First-principles data

r2SCAN meta-GGA run on tetragonal Ge₂Si [P4₂/ncm] finished: magnetic moment per atom = 0.00 μ_B/atom
r2SCAN meta-GGA run on cubic Ba₈Ca₃HgSe₄O₂₄ [Pm3̄m] finished: magnetic moment per atom = 0.00 μ_B/atom
r2SCAN meta-GGA run on orthorhombic SrNi₂Al₃ [Cmcm] finished: magnetic moment per atom = 0.00 μ_B/atom
r2SCAN meta-GGA run on LaB₃C₃ clathrate finished: magnetic moment per atom = 0.00 μ_B/atom